Q: What does r2SCAN on HSE06 geometries give for S replacing O in monoclinic ZrO2 (P2_1/c, No. 14) (charge -1, spin 1/2, on the O site with 3 Zr at a mean 2.09 Å, about C1 symmetry)?
A: The net spin on all the O atoms is 0.28 electrons, the net spin on all the S atoms is 0.01 electrons and the net spin on all the Zr atoms is 0.71 electrons.

Q: What does HSE06 give for Pd replacing Ti in rutile (TiO2) (charge +2, spin 1, about Cs symmetry) (remark: a lower, rearranged state exists)?
A: The net spin on all the O atoms is 1.97 electrons, the net spin on all the Pd atoms is 0.13 electrons and the net spin on all the Ti atoms is -0.10 electrons.

Q: What does HSE06 give for Zn replacing Y in cubic Y2O3 (Ia-3, No. 206) (charge +2, spin 3/2, on the Y site with 6 O at a mean 2.28 Å, about C3 symmetry) (remark: a lower, rearranged state exists; the ground state is unsure)?
A: The net spin on all the O atoms is 3.07 electrons, the net spin on all the Y atoms is -0.06 electrons and the net spin on all the Zn atoms is -0.01 electrons.